Q: What does r2SCAN give for an O atom (bonded to 1 In, 2 Ga and 1 Zn; 3.11 Å from the defect) at an O vacancy (charge 0; the missing O was bonded to 2 In and 1 Ga; nearest metals Ga at 1.5 Å, In at 1.8 Å, In at 2.4 Å, Zn at 3.2 Å and Zn at 3.2 Å) in melt-quenched amorphous InGaZnO4 (quench rate 3 K/ps) (remark: not checked against measurements; a learned potential made the glass; with the core hole its sign may differ)?
A: The initial-state ΔBE(O 1s) vs. the O mean in the defect-free film is 0.71 eV and the initial-state O 1s core-level shift (CLS) from the same atom's binding energy in the pristine structure is -0.15 eV.

Task: estimate the r2SCAN result for an O atom (bonded to 2 In and 2 Ga; 2.41 Å from the defect) at an O vacancy (charge 0; the missing O was bonded to 1 In and 3 Ga; nearest metals Ga at 1.3 Å, In at 2.2 Å, Ga at 2.4 Å, Ga at 3.0 Å and In at 3.5 Å) in amorphous In-Ga oxide (In:Ga = 1:5) (remark: not checked against measurements; a learned potential made the glass; with the core hole its sign may differ).
Answer: initial-state ΔBE(O 1s) vs. the O mean in the defect-free film 0.54 eV and initial-state O 1s core-level shift (CLS) from the same atom's binding energy in the pristine structure 0.14 eV

Q: What does r2SCAN give for an O atom (bonded to 1 In, 1 Ga and 1 Zn; to 1 In, 1 Ga and 2 Zn without the defect; 1.61 Å from the defect) at interstitial H (charge +1; as a hydroxyl; nearest metals Zn at 2.3 Å, Ga at 2.4 Å, Ga at 2.7 Å, Zn at 2.9 Å and Zn at 3.1 Å) in amorphous In-Ga-Zn-O (In:Ga:Zn = 1:1:2) (remark: not checked against measurements; a learned potential made the glass; includes a lasting rearrangement of the glass; without the cell's charged background, about 0.2 eV higher per unit of positive charge; with the core hole its sign may differ)?
A: The initial-state ΔBE(O 1s) vs. the O mean in the defect-free film is 0.06 eV and the initial-state O 1s core-level shift (CLS) from the same atom's binding energy in the pristine structure is 0.14 eV.

Q: What does r2SCAN give for an O atom (bonded to 3 In; 3.41 Å from the defect) at interstitial H (charge -1; as a hydroxyl; nearest metals In at 2.5 Å, In at 2.7 Å, In at 2.7 Å, In at 2.7 Å and In at 2.8 Å) in a-In-Ga-O (cation ratio In:Ga = 3:1) (remark: not checked against measurements; a learned potential made the glass; it may ionize in a larger cell; metals trap two of the electrons, and in HSE06 such forms are almost never as stable as charge +1; without the cell's charged background, about 0.2 eV higher per unit of positive charge; with the core hole its sign may differ)?
A: The initial-state ΔBE(O 1s) vs. the O mean in the defect-free film is -0.33 eV and the initial-state O 1s core-level shift (CLS) from the same atom's binding energy in the pristine structure is 0.15 eV.

Task: estimate the r2SCAN result for an O atom (bonded to 1 In, 1 Ga and 1 Zn; 2.80 Å from the defect) at an O vacancy holding one H (charge -1; as H on metal; the missing O was bonded to 1 In and 3 Zn; nearest metals Ga at 1.5 Å, In at 1.8 Å, Zn at 2.5 Å, Zn at 2.6 Å and Zn at 3.3 Å) in amorphous In-Ga-Zn-O (In:Ga:Zn = 1:1:4) (remark: not checked against measurements; a learned potential made the glass; metals trap two of the electrons, and in HSE06 such forms are almost never as stable as charge +1; without the cell's charged background, about 0.2 eV higher per unit of positive charge; with the core hole its sign may differ).
Answer: initial-state ΔBE(O 1s) vs. the O mean in the defect-free film -0.25 eV and initial-state O 1s core-level shift (CLS) from the same atom's binding energy in the pristine structure -0.21 eV

Task: estimate the r2SCAN result for an O atom (bonded to 3 In and 1 Zn; 3.27 Å from the defect) at an O vacancy (charge 0; the missing O was bonded to 1 In and 3 Zn; nearest metals In at 1.3 Å, Zn at 1.7 Å, Zn at 2.4 Å, Zn at 2.6 Å and Zn at 3.5 Å) in a-In-Zn-O (cation ratio In:Zn = 1:2) (remark: not checked against measurements; a learned potential made the glass; with the core hole its sign may differ).
Answer: initial-state ΔBE(O 1s) vs. the O mean in the defect-free film 0.41 eV and initial-state O 1s core-level shift (CLS) from the same atom's binding energy in the pristine structure 0.30 eV

Q: What does r2SCAN give for an O atom (bonded to 1 In and 2 Ga; 3.95 Å from the defect) at interstitial H (charge +1; as a hydroxyl; nearest metals Ga at 2.4 Å, Zn at 2.4 Å, Ga at 2.6 Å, In at 2.9 Å and Ga at 3.1 Å) in amorphous In-Ga-Zn-O (In:Ga:Zn = 1:3:6) (remark: not checked against measurements; a learned potential made the glass; without the cell's charged background, about 0.2 eV higher per unit of positive charge; with the core hole its sign may differ)?
A: The initial-state ΔBE(O 1s) vs. the O mean in the defect-free film is -0.01 eV and the initial-state O 1s core-level shift (CLS) from the same atom's binding energy in the pristine structure is 0.00 eV.

Task: estimate the r2SCAN result for an O atom (bonded to 3 In; to 4 In without the defect; 2.96 Å from the defect) at interstitial H (charge -1; as a hydroxyl; nearest metals In at 2.6 Å, In at 2.6 Å, Ga at 2.6 Å, In at 3.0 Å and In at 3.1 Å) in amorphous In-Ga-Zn oxide (In:Ga:Zn = 2:1:1) (remark: not checked against measurements; a learned potential made the glass; it may ionize in a larger cell; metals trap two of the electrons, and in HSE06 such forms are almost never as stable as charge +1; includes a lasting rearrangement of the glass; without the cell's charged background, about 0.2 eV higher per unit of positive charge; with the core hole its sign may differ).
Answer: initial-state ΔBE(O 1s) vs. the O mean in the defect-free film 0.29 eV and initial-state O 1s core-level shift (CLS) from the same atom's binding energy in the pristine structure -0.14 eV

Q: What does r2SCAN give for an O atom (bonded to 1 In and 2 Ga; 3.19 Å from the defect) at interstitial H (charge -1; as a hydroxyl; nearest metals Zn at 2.6 Å, In at 2.6 Å, In at 2.7 Å, Ga at 3.0 Å and Ga at 3.1 Å) in amorphous In-Ga-Zn-O (In:Ga:Zn = 1:3:2) (remark: not checked against measurements; a learned potential made the glass; metals trap two of the electrons, and in HSE06 such forms are almost never as stable as charge +1; without the cell's charged background, about 0.2 eV higher per unit of positive charge; with the core hole its sign may differ)?
A: The initial-state ΔBE(O 1s) vs. the O mean in the defect-free film is 0.77 eV and the initial-state O 1s core-level shift (CLS) from the same atom's binding energy in the pristine structure is -0.06 eV.

Task: estimate the r2SCAN result for an O atom (bonded to 2 In and 2 Zn; to 1 In and 2 Zn without the defect; 3.39 Å from the defect) at interstitial H (charge +1; as a hydroxyl; nearest metals Zn at 2.3 Å, Zn at 2.3 Å, Zn at 2.7 Å, Zn at 2.7 Å and Ga at 2.8 Å) in amorphous In-Ga-Zn-O (In:Ga:Zn = 2:1:3) (remark: not checked against measurements; a learned potential made the glass; without the cell's charged background, about 0.2 eV higher per unit of positive charge; with the core hole its sign may differ).
Answer: initial-state ΔBE(O 1s) vs. the O mean in the defect-free film 0.12 eV and initial-state O 1s core-level shift (CLS) from the same atom's binding energy in the pristine structure 0.00 eV

Q: What does r2SCAN give for an O atom (bonded to 4 In; 2.59 Å from the defect) at interstitial H (charge -1; as H on metal; nearest metals In at 1.8 Å, In at 2.6 Å, In at 2.7 Å, In at 3.0 Å and In at 3.1 Å) in amorphous In-Zn oxide (In:Zn = 5:1) (remark: not checked against measurements; a learned potential made the glass; usually not the lowest form at this charge; without the cell's charged background, about 0.2 eV higher per unit of positive charge; with the core hole its sign may differ)?
A: The initial-state ΔBE(O 1s) vs. the O mean in the defect-free film is -0.13 eV and the initial-state O 1s core-level shift (CLS) from the same atom's binding energy in the pristine structure is -0.12 eV.

Q: What does r2SCAN give for an O atom (bonded to 1 In and 2 Ga; 3.05 Å from the defect) at an O vacancy (charge 0; the missing O was bonded to 2 In and 2 Zn; nearest metals In at 1.7 Å, In at 2.2 Å, Zn at 2.2 Å, Zn at 2.6 Å and In at 3.4 Å) in amorphous In-Ga-Zn-O (In:Ga:Zn = 4:2:3) (remark: not checked against measurements; a learned potential made the glass; with the core hole its sign may differ)?
A: The initial-state ΔBE(O 1s) vs. the O mean in the defect-free film is 0.07 eV and the initial-state O 1s core-level shift (CLS) from the same atom's binding energy in the pristine structure is -0.30 eV.

Task: estimate the r2SCAN result for an O atom (bonded to 2 In and 1 Ga; 3.99 Å from the defect) at an O vacancy holding one H (charge -1; as H on metal; the missing O was bonded to 2 In and 1 Ga; nearest metals In at 1.7 Å, In at 1.8 Å, In at 2.1 Å, In at 3.0 Å and In at 3.6 Å) in amorphous In-Ga-Zn-O (In:Ga:Zn = 4:1:1) (remark: not checked against measurements; a learned potential made the glass; it may ionize in a larger cell; metals trap two of the electrons, and in HSE06 such forms are almost never as stable as charge +1; without the cell's charged background, about 0.2 eV higher per unit of positive charge; with the core hole its sign may differ).
Answer: initial-state ΔBE(O 1s) vs. the O mean in the defect-free film 0.17 eV and initial-state O 1s core-level shift (CLS) from the same atom's binding energy in the pristine structure 0.03 eV

Task: estimate the r2SCAN result for an O atom (bonded to 2 In and 1 Ga; 2.74 Å from the defect) at an O vacancy holding one H (charge +1; as H on metal; the missing O was bonded to 2 In and 1 Ga; nearest metals Ga at 1.7 Å, In at 2.1 Å, In at 2.8 Å, Ga at 3.1 Å and Ga at 3.2 Å) in amorphous In-Ga oxide (In:Ga = 1:1) (remark: not checked against measurements; a learned potential made the glass; without the cell's charged background, about 0.2 eV higher per unit of positive charge; with the core hole its sign may differ).
Answer: initial-state ΔBE(O 1s) vs. the O mean in the defect-free film -0.15 eV and initial-state O 1s core-level shift (CLS) from the same atom's binding energy in the pristine structure 0.15 eV

Task: estimate the r2SCAN result for an O atom (bonded to 2 Ga and 1 Zn; 3.42 Å from the defect) at an O vacancy holding one H (charge +1; as H on metal; the missing O was bonded to 2 In, 1 Ga and 1 Zn; nearest metals Ga at 1.9 Å, Zn at 2.5 Å, In at 2.7 Å, In at 3.1 Å and In at 3.6 Å) in amorphous In-Ga-Zn-O (In:Ga:Zn = 3:2:1) (remark: not checked against measurements; a learned potential made the glass; without the cell's charged background, about 0.2 eV higher per unit of positive charge; with the core hole its sign may differ).
Answer: initial-state ΔBE(O 1s) vs. the O mean in the defect-free film 0.35 eV and initial-state O 1s core-level shift (CLS) from the same atom's binding energy in the pristine structure 0.19 eV

Task: estimate the r2SCAN result for an O atom (bonded to 2 Ga and 1 Zn; 3.12 Å from the defect) at an O vacancy (charge +2; the missing O was bonded to 3 Ga; nearest metals Ga at 2.0 Å, Ga at 2.1 Å, Ga at 2.2 Å, Zn at 2.7 Å and Zn at 3.1 Å) in amorphous In-Ga-Zn-O (In:Ga:Zn = 1:2:1) (remark: not checked against measurements; a learned potential made the glass; without the cell's charged background, about 0.2 eV higher per unit of positive charge; with the core hole its sign may differ).
Answer: initial-state ΔBE(O 1s) vs. the O mean in the defect-free film -0.36 eV and initial-state O 1s core-level shift (CLS) from the same atom's binding energy in the pristine structure -0.14 eV

Q: What does r2SCAN give for an O atom (neighbours In at 2.04 Å (which has 4 O), Zn at 2.13 Å (5 O), Zn at 2.14 Å (5 O), Zn at 2.15 Å (4 O); 2.78 Å from the defect) at an O vacancy holding one H (charge +1; as H on metal; the missing O was bonded to 1 In and 3 Zn; nearest metals In at 1.9 Å, Zn at 2.0 Å, Zn at 2.0 Å, Zn at 2.3 Å and Zn at 3.4 Å) in a-In-Zn-O (cation ratio In:Zn = 1:3) (remark: not checked against measurements; a learned potential made the glass; includes a lasting rearrangement of the glass; without the cell's charged background, about 0.2 eV higher per unit of positive charge; with the core hole its sign may differ)?
A: The initial-state ΔBE(O 1s) vs. the O mean in the defect-free film is 0.33 eV and the initial-state O 1s core-level shift (CLS) from the same atom's binding energy in the pristine structure is 0.37 eV.

Q: What does r2SCAN give for an O atom (bonded to 1 In, 1 Ga and 1 Zn; 2.63 Å from the defect) at an O vacancy (charge 0; the missing O was bonded to 1 In and 2 Ga; nearest metals Ga at 1.6 Å, In at 1.7 Å, Ga at 2.4 Å, Zn at 2.6 Å and In at 3.4 Å) in amorphous In-Ga-Zn oxide (In:Ga:Zn = 3:1:1) (remark: not checked against measurements; a learned potential made the glass; with the core hole its sign may differ)?
A: The initial-state ΔBE(O 1s) vs. the O mean in the defect-free film is -0.10 eV and the initial-state O 1s core-level shift (CLS) from the same atom's binding energy in the pristine structure is 0.20 eV.

Q: What does r2SCAN give for an O atom (bonded to 3 Ga; 3.99 Å from the defect) at interstitial H (charge -1; as H on metal; nearest metals Ga at 1.6 Å, Ga at 2.1 Å, Ga at 2.9 Å, Zn at 3.1 Å and Zn at 3.2 Å) in a-Ga-Zn-O (cation ratio Ga:Zn = 2:1) (remark: not checked against measurements; a learned potential made the glass; usually not the lowest form at this charge; includes a lasting rearrangement of the glass; without the cell's charged background, about 0.2 eV higher per unit of positive charge; with the core hole its sign may differ)?
A: The initial-state ΔBE(O 1s) vs. the O mean in the defect-free film is 0.09 eV and the initial-state O 1s core-level shift (CLS) from the same atom's binding energy in the pristine structure is -0.21 eV.